DFT results

[LC-ωPBE-D3(BJ)/SMD//B3LYP-D4] Hf–O bond cleavage in Hf(OH)3-OHf(OH)3 (a cluster model of HfO2) by H2O2 in aqueous solution with the reagent's O–O bond left intact, 3 extra explicit H2O, [etchant] = 1 M, incoming ligand coordinates to the metal first (remark: this method missed its lab check; includes the metal's uptake of water; the metal may hold too few waters; forms with a further bridge, which can be much lower, were left out): Gibbs free energy of the product complex relative to the separated reactants at 25 °C = -82.5 kJ mol⁻¹
[r2SCAN+rVV10] structurally rearranged, initially clean (001) face of monoclinic ZrO2 that has adsorbed 2.8 HBr molecules per square nanometer, in-plane supercell area: 1.07 nm2 (remark: a rebuilt layer, which a real surface needn't reach): E_VBM − E_vac for the upper half of the slab = -7.35 eV, LUMO level of the upper half of the slab relative to vacuum = -3.56 eV
[HSE06 (partly with r2SCAN force constants) + T-matrix] gallium mononitride (GaN), phosphorus in an interstitial position, neutral charge state with 1 unpaired electron (remark: not checked against measurements; leaves out scattering by the defect's spin or reorientation; from a small supercell, whose images affect the defect strongly): lowest frequency of resonant phonon scattering, identified from phase shifts, sharp or broad = 3.5 THz
[HSE06] monoclinic hafnium(IV) oxide in P2_1/c, silicon-copper pair (Si_Hf–Cu_i), charge +2, spin 1/2, about C1 symmetry, nucleus: Cu with 5 O at 1.91 to 2.24 Å, 1 Si at 2.52 Å and 1 Hf at 2.74 Å, part of the defect and with the most spin: net unpaired spin inside the atomic Voronoi polyhedron = 0.677 electrons, net s-electron spin within the atom's projector augmented-wave sphere = 0.002 electrons, site-projected net spin of p character (PAW sphere) = -0.005 electrons, integrated d spin density inside the atomic PAW sphere = 0.694 electrons
[PBEsol + Landauer transport] W substituting for Ru at the Σ5 (210)[001] symmetric tilt grain boundary in CsCl-type RuAl, 2.51 solute atoms per nm² (remark: the same calculation in r2SCAN missed its lab check on pure metals' clean boundaries; the solute changed the boundary's structure; may not be converged): solute-induced increase in specific grain boundary resistance = 1.18 fΩ m², RA product = 2.88 fΩ m², mean electron reflection probability = 79.4 %, areal Landauer conductance = 0.2755 ×10¹⁵ S/m²
[r2SCAN] amorphous gallium-zinc oxide (1:1 Ga:Zn), O atom (bonded to 2 Ga and 2 Zn; 3.34 Å from the defect) at an O vacancy (charge 0; the missing O was bonded to 2 Ga and 1 Zn; nearest metals Zn at 1.5 Å, Ga at 1.6 Å, Ga at 2.5 Å, Zn at 3.0 Å and Ga at 3.3 Å) (remark: such values missed their lab check; a learned potential made the glass; the sign means little, as η is near 1): ¹⁷O C_Q = 2.59 MHz, quadrupole asymmetry parameter η = 0.91
[r2SCAN ΔSCF on r2SCAN+rVV10 geometries] bare Ru(0001), C atom (bonded to O and 2 C, and to Ru of the surface; C-O 1.30 Å, C-C 1.46 to 1.49 Å, C-surface Ru 2.48 Å) of intact adsorbed Ru(acac)3, coverage 0.63 per nm² (remark: its lab check passed, but had no case like this; partly dissociated, with a bond stretched by over 18%): C 1s core-level binding energy (CLBE, Fermi-level reference, aligned to one measured peak) = 285.98 eV
[rev-vdW-DF2] SiHOC(CH3)(CHC(CH3)(O)) adsorbed on Ir(100) (remark: this method missed its lab check): formation energy referenced to gas-phase CH4, H2O, SiH4 and H2 = 1.14 eV
[PBEsol on HSE06 geometries] cubic yttrium sesquioxide in Ia-3, yttrium-site nickel, charge 0, spin 1/2, on the Y site with 6 O at a mean 2.28 Å, about Ci symmetry, nucleus: Y with 6 O at 2.24 to 2.34 Å, 3.4 Å from the atom with the most spin, mean of 2 alike: net unpaired spin inside the atomic Voronoi polyhedron = 0.001 electrons
[ωB97X-D3(BJ)] product-side complex of the gas-phase protolysis IrF6 + CH3C(O)OH = Ir(CH3C(O)O)F5 + HF, multiplicity = 4: Ir-F internuclear distance for the bond broken in going from reactants to products = 3.75 Å, Mayer bond order (MBO) of the Ir–F bond cleaved during the reaction = 0.00, H-O internuclear distance for the bond broken in going from reactants to products = 2.82 Å, Mayer bond order (MBO) of the H–O bond cleaved during the reaction = 0.00, d(Ir–O) for the bond formed by the reaction = 2.05 Å, Mayer bond order (MBO) of the Ir–O bond created during the reaction = 0.49
[r2SCAN+rVV10] one HCl molecule on free-standing monolayer h-BN with a triangular 16-atom hole (ten B and six N) whose 12 rim atoms are replaced by O, permeation TS, relaxed defect asymmetric about the sheet plane, one side designated upper: calculated E_LUMO − E_HOMO at Γ (112 sheet atoms per periodic cell) = 5.56 eV
[r2SCAN+rVV10] amorphous SiOCN with 11% H (modelled as Si40O40N18C10H14), reaction Si-N + H2S → Si-SH + H-N of one molecule with one Si-N bond, lowest found in a search over such bonds (remark: barely checked against measurements; the glass is a bond-switching model; probably about 0.2 eV too low, to judge by coupled cluster on molecules; the attacked bond doesn't fully break): reaction barrier measured from the free molecule and the empty glass = 0.14 eV
[r2SCAN+rVV10] bare W(110), surface W atom (bonded to 10 W, and to B of the adsorbate; level with the adsorbate-free surface's top heavy atom) beside the adsorbed product of the step BCl3 → BCl2* + Cl*, coverage 0.88 per nm² (remark: the product may have lower forms): shortest W–W bond length = 2.66 Å, longest W-W bond distance = 3.26 Å, distance from surface W to the bonded B atom of the adsorbate = 2.19 Å
[r2SCAN+rVV10] Li on free-standing pristine 1L 1H-WSe2 under +2% biaxial strain (tensile), relaxed adsorbed position, 81 atoms per periodic cell of the sheet (remark: the spin state depends on the k-mesh): energy of the highest occupied state referenced to the atom-side vacuum level = -3.68 eV, E_LUMO − E_vac (atom side) = -3.60 eV
[r2SCAN on HSE06 geometries] zinc monoxide (ZnO), copper-nitrogen pair (Cu_Zn–N_O), charge +3, spin 1/2, about Cs symmetry, nucleus: O with 4 Zn at 1.90 to 2.02 Å, 3.02 Å from the atom with the most spin, mean of 2 alike (remark: may be spin-contaminated): ¹⁷O NQCC = -1.60 MHz, net unpaired spin inside the atomic Voronoi polyhedron = 0.005 electrons
[rev-vdW-DF2] clean Mo(110), band of the skeletal bend at B bonded to two F and Mo (the lower in wavenumber of 2 such; one mode per cell) at the reacting site before the step F* + BF2* → BF3 (earlier: BF3 dissociates at its bond to F), slab model with a cell area of 1.1 nm² (remark: such values missed their lab check in r2SCAN+rVV10): harmonic frequency ω = 385 1/cm